Calculated properties

| formula | system | method | remark | result |
|---|---|---|---|---|
| bare Cu(111) | ordered monolayer of the phosphonic acid C11H25O3P (R-PO(OH)2 → RPO3H* + ½ H2, R = undecyl), 4.55 molecules per nm², 1 per cell | r2SCAN+rVV10 on rev-vdW-DF2 geometries | not checked against measurements | energy of reaction per attached molecule starting from the unfunctionalised substrate and the gas (negative if downhill) -2.45 eV; bare-surface work function Φ_0 4.94 eV |
| Al-terminated P6322 Al5W(0001) with a flat, clean surface | primitive surface cell | r²SCAN | not checked against measurements | proportion of electrons scattered into another band on reflection 0.02 |